First-principles data

Crystal  Space group  Method  Result
B10La2Rh  No. 55  r2SCAN meta-GGA  average interband ε₂ between 800 and 2500 nm 13
As4Mg3Si2  No. 15  HSE06 hybrid DFT  calculated bandgap 1.19 eV